Simulation summary

ωB97X-D3(BJ) gives the gas-phase ligand exchange YCp3 + AlCl3 → YCp2Cl + AlCpCl2 a reaction entropy at 298 K and 1 bar of 59.2 J/(mol K) and a zero-point contribution to the reaction enthalpy of -1.2 kJ/mol.
PBE0-D3(BJ)/SMD//B3LYP-D4 predicts that H₃PO₄-mediated Si–N bond scission by water at the SiF₂-NH unit of the SiF₂NH(SiH₂NH) ring (silicon nitride cluster model, aqueous phase) (3 further explicit waters, etchant at 1 mol/L, associative path) (remark: this method missed its lab check) has a Gibbs energy of the reactant complex relative to the separated reactants (25 °C) of 20.1 kJ/mol, a Gibbs energy of the first transition state relative to the separated reactants (Si-O forms, 25 °C) of 28.8 kJ/mol, a Gibbs energy of the first intermediate relative to the separated reactants (adduct, 25 °C) of 16.7 kJ/mol, a Gibbs energy of the second transition state relative to the separated reactants (3 H transfers, 25 °C) of 23.1 kJ/mol, a Gibbs energy of the second intermediate relative to the separated reactants (adduct, 25 °C) of -66.2 kJ/mol and a Gibbs energy of the third transition state relative to the separated reactants (Si-O forms, 25 °C) of -22.6 kJ/mol.
RPBE//rev-vdW-DF2 predicts that the reaction HCOOH* → HCOO* + H* on Ir(211) precovered with 12.8 F per nm² (1.09 nm² cell) (remark: the barrier may be too high, as the path starts above the reactants' lowest state; the layer rearranges into a higher form than its reference, and a lower one may exist) has an activation barrier from the adsorbed reactant of 2.67 eV, a reverse activation barrier from the separately adsorbed products of 1.26 eV, an energy of the transition state relative to the gas-phase reactant of 2.44 eV and an energy of the transition state less that on the clean surface, both relative to the gas of 2.71 eV.
GGA-PBEsol predicts that the band of the symmetric N-H stretch of hydrogen-bonded NH2 bonded to Si (one mode per cell) at the reacting site after the step N-H* + SiMe3(NMe2) → N-SiMe3* + HNMe2 on amorphous Si3N4 with 4.3 NH2 and 4.3 NH per nm² (1.2 nm² cell) (remark: one small patch, and a learned potential made the glass; the product may have lower forms) has a mean length of the stretching bonds of 1.030 Å.
r²SCAN gives a tellurium substitutional paired with a platinum substitutional in Si (charge +2) (remark: such values missed their lab check; one k-point can split like atoms by about 0.3 eV; the frozen core may make Si's shifts 10 to 20% too large) an initial-state Si 2p binding-energy shift from the perfect crystal (one atom 3.1 Å from the defect's centre, the lower in value of 2 sorts there) of 0.76 eV, an initial-state Si 2p binding-energy shift from the perfect crystal (mean over 2 atoms 3.1 Å from the defect's centre, the higher in value of 2 sorts there) of 0.83 eV, an initial-state Si 2p binding-energy shift from the perfect crystal (mean over 3 atoms 3.2 Å from the defect's centre) of 1.15 eV, an initial-state Si 2p binding-energy shift from the perfect crystal (mean over 7 atoms 4.0 Å from the defect's centre) of 0.59 eV and an initial-state Si 2p binding-energy shift from the perfect crystal (mean over 3 atoms 4.9 Å from the defect's centre) of 0.50 eV.
rev-vdW-DF2 gives the Ti(CH₃)Cl₂ adsorbate on the Si/Ti-terminated Ti₅Si₃(0001) facet (remark: the program warned about an electronic state) a longest Ti-Cl bond length within the adsorbate of 2.45 Å.
LC-ωPBE-D3(BJ)/SMD//B3LYP-D4 with no outer waters and a literature proton hydration energy predicts that the aqueous acid–base equilibrium [B(H₂PO₄)(OH)₂] ⇌ H⁺ + [B(HPO₄)(OH)₂]⁻ (ligand, in any protonation state: phosphate) (remark: the same calculation in ωB97M-V/SMD missed its lab check; the method's mean absolute error on like measurements is 4.1 log units) has a pKa at 25 °C of 0.1.
HISS gives interstitial H in amorphous In-Si-Zn oxide (In:Si:Zn = 3:1:2) (145-atom sample no. 1, Fermi level at the conduction band minimum, against ½H2) (remark: a learned potential made the glass; the activation energy is too high, to judge by measurements on In-Ga-Zn oxides) a lowest formation energy plus long-range migration barrier (charge +1) of 0.56 eV.
harmonic transition-state theory on optB88-vdW//rev-vdW-DF2 gives the CH₂CHCHC* → CHCHCHC* + H* step on the (101) face of Al/Cu-terminated θ-CuAl₂ (remark: the same calculation in rev-vdW-DF2 missed its lab check on barriers; the surface itself rearranges) a log10 of the forward rate constant in s⁻¹ (200 °C) of 3.7, a log10 of the forward rate constant in s⁻¹ (300 °C) of 5.4 and a log10 of the forward rate constant in s⁻¹ (400 °C) of 6.6.
rev-vdW-DF2 predicts that the reaction Ti(cyclo[CCHCHCHCH])(CH3)2(Cp)* → Ti(CH3)2(Cp)* + cyclo[CCHCHCHCH]* on Si-terminated C49-TiSi2(021) (axes a < c < b) (remark: this method missed its lab check; DFT didn't follow the whole path) has an activation barrier from the adsorbed reactant of 1.13 eV.
TASK predicts that interstitial H near the interface of orthorhombic HfO2(100) on amorphous SiO2 (3.5 Å into the orthorhombic HfO2 from interface 1, bonded to 1 O at charge +1, bonded to 3 Hf at charge -1) (remark: one site in one model; shallow levels aren't counted) has a stable charge with the Fermi level at the VBM of orthorhombic HfO2 of 1 e and a stable charge with the Fermi level at the CBM of orthorhombic HfO2 of -1 e.
r2SCAN with semicore states predicts that an O atom (bonded to 1 Ga and 3 Zn at 1.89 to 2.00 Å) in amorphous In-Ga-Zn-O (In:Ga:Zn = 1:3:2) (defect-free, quenched sample 8) (remark: such values missed their lab check; a learned potential made the glass) has a quadrupole coupling C_Q of ¹⁷O of 1.62 MHz.
HSE06 ΔSCF on r2SCAN+rVV10 geometries predicts that an S atom (bonded to 2 H, and to Ga of the surface) of intact adsorbed H2S on bare In0.5Ga0.5As(110) (coverage 0.69 per nm²) (remark: not checked against measurements; the alloy is an ordered stand-in) has a core-level S 2p3/2 binding-energy shift (relative to S bonded to 2 H in gaseous H2S) of -1.75 eV.
r2SCAN+rVV10 predicts that the NO/wurtzite ZnO(101̄0) adsorption system, fluorinated surface with 11.9 fluorine atoms/nm² (coverage 0.75 per nm², intact) (remark: the gap nearly closes, so it's sensitive to the cell and method; the surface is metastable, as it has a lower form) has a deformation energy of the surface of 0.11 eV, a deformation energy of the adsorbate of 0.00 eV, an interaction energy of the deformed adsorbate and surface of -0.51 eV, a nonlocal dispersion term of the adsorption energy of -0.15 eV, a zero-point energy change on adsorption of 0.04 eV and a highest harmonic wavenumber of the adsorbate of 1865 cm-1.
DD-PBE0 on HSE06 geometries predicts that interstitial hydrogen paired with gallium-site tin in GaN (charge +1, spin 1/2, about Cs symmetry, nucleus: N with 3 Ga at 1.95 to 1.97 Å and 1 Sn at 2.08 Å, 2.08 Å from the atom with the most spin) (remark: this charge is never the stable one) has an isotropic ¹⁴N hyperfine coupling a of 35.2 MHz, an axial ¹⁴N hyperfine coupling b (A∥ = a + 2b) of 6.41 MHz, a quadrupole coupling eQVzz/h of ¹⁴N of 0.53 MHz and a net spin on the atom (in its Voronoi cell) of 0.126 electrons.
PW6B95-D3(BJ)//ωB97X-D3(BJ) predicts that the protolytic elimination of CH₃OH from Hf(CH₃O)₄ + HBr to form Hf(CH₃O)₃Br in the gas phase (remark: the same calculation in ωB97M-V missed its lab check on transition metals' reaction enthalpies) has a reaction enthalpy at 298 K of -38.9 kJ/mol.
transition-state theory with Eckart tunneling on PBE0-D3(BJ)//ωB97X-D3(BJ) gives the gas-phase abstraction SiCl(CH3)3 + NH2 → SiCl(CH2)(CH3)2 + NH3 a log10 of the rate constant in cm³ molecule⁻¹ s⁻¹ (100 °C, high-pressure limit) of -14.9, a log10 of the rate constant in cm³ molecule⁻¹ s⁻¹ (200 °C, high-pressure limit) of -14.6, a log10 of the rate constant in cm³ molecule⁻¹ s⁻¹ (300 °C, high-pressure limit) of -14.3 and a log10 of the rate constant in cm³ molecule⁻¹ s⁻¹ (400 °C, high-pressure limit) of -14.1.
PBEsol on r2SCAN geometries gives the recoil ejection of GeH from the surface of H-covered Si₀.₅Ge₀.₅(100)(2×1) (two H per dimer, one on each atom) (kick 50° from the outward normal at a random open azimuth to the group GeH as a whole, which has 2 Ge-Ge and 1 Ge-Si bonds to the surface and whose Ge lies 1.45 Å below the highest atom, 1.22 nm² cell at 0 K) (remark: not checked against measurements) a frozen-atom removal energy (to take neutral GeH far away with every atom frozen) of 6.09 eV.
r²SCAN gives Si substituting for Ti in amorphous Ru₅₀Ti₅₀ (mean over sites) (remark: not checked against measurements; a learned potential made the glass; only 1 site gave a value) a substitution energy (against bulk Si and bulk Ti) of -0.44 eV.
r2SCAN+rVV10 gives a single Au atom adsorbed on Ru(0001) at a biaxial strain of −1.5% (remark: not checked against measurements; the program warned about an electronic state) a hopping diffusion barrier in the easiest direction of 0.105 eV.
rev-vdW-DF2//r2SCAN+rVV10 gives the ligand transfer F* + In(CH3)3 → CH3* + InF(CH3)2, which hands CH3 to a top Zr atom (originally bonded to 6 F) on β-ZrF₄(100) surface (1.54 nm² cell) (remark: not checked against measurements) an adsorption energy before reaction (negative if bound) of -0.86 eV, a reaction energy (from the separated reactants to the separated products) of 1.06 eV, a reaction energy (from the separated reactants to the adsorbed products, before desorption) of -0.65 eV and a desorption energy of the gaseous product of 1.71 eV.
r2SCAN-D4/SMD//B3LYP-D4 predicts that aqueous Ti-O scission with the HF/H₃O⁺ pair as the etchant (Ti(OH)F₂-OTi(OH)₃ cluster for TiO₂) (3 further explicit waters, etchant at 1 mol/L, its parts already together, a path on which the metal first binds the new group) (remark: this method missed its lab check; the metal has fewer neighbors than in many solids, so may react far more easily than its film; the metal may hold too few waters; ωB97M-V's barriers on metals are below measured ones; forms with a further bridge, which can be much lower, were left out) has a Gibbs energy barrier at 25 °C (largest rise from the reactants or any minimum reached first) of 55.5 kJ/mol and a log10 of the Eyring rate per bond in s⁻¹ (25 °C, 1 mol/L of preassociated etchant) of 3.1.
PBEsol on r2SCAN+rVV10 geometries gives a vacuum-separated Hf₀.₅Zr₀.₅O₂ (100) slab containing 6 cation planes and constructed from the antipolar orthorhombic structure (space group Pbca) (indexed on a 10.0 × 5.2 × 5.1 Å cell, Hf and Zr in alternate planes, with 2 × (O added as a peroxide) on each face per 27 Å² cell) (remark: not checked against measurements; the bare film is only metastable) an energy change from the bare film (per O added as a peroxide, taking up O2, negative if favorable) of 0.039 eV.
ωB97M-V//ωB97X-D3(BJ) predicts that the gas-phase dissociative ionization e⁻ + V(NtBu)Br3 → V(NtBu)Br2⁺ + Br + 2 e⁻ (remark: not checked against measurements) has a thermochemical threshold energy at 0 K of 11.14 eV.